Calculated properties

## Cu (Fm-3m), B_i-H_i defect pair, 108-site cell, pair separation 5.08 Å, no common host neighbours, B with 6 and H with 6 Cu neighbours
r2SCAN results
V_rel(pair) − ΣV_rel(isolated defects): 0.2 Å^3
max. displacement of a matrix atom: 0.16 Å
net Bader charge of boron: -0.25 e
minimum B-Cu distance: 1.94 Å
net Bader charge of hydrogen: -0.28 e
minimum H-Cu distance: 1.81 Å

## Al (Fm-3m), Mo-N pair (Mo on Al's site and interstitial N), 108-site supercell, 2.12 Å apart, sharing no host neighbours, N beside 3 Al
r2SCAN results
V_rel(pair) − ΣV_rel(isolated defects): 2.3 Å^3
max. displacement of a matrix atom: 0.15 Å
net Bader charge of molybdenum: -1.48 e
minimum Mo-Al distance: 2.68 Å
displacement of Mo from the ideal lattice site: 0.17 Å
net Bader charge of nitrogen: -2.24 e